Simulation summary

We ran HSE on Ba₄Ta₂O₉ (No. 189) and found that its calculated bandgap is 5.10 eV. We ran r2SCAN+U on Zn₄Ni₅Te₃O₁₈ (No. 143) and found that its formation enthalpy is -1.39 eV/atom. We ran r2SCAN+rVV10 on ordered MgTe₀.₅Se₀.₅ (No. 122) and found that its formation enthalpy is -1.23 eV/atom. When the (20-1) surface of Ni5Cu6 (C2/m) is calculated with r²SCAN, the vacuum work function is 4.49 eV.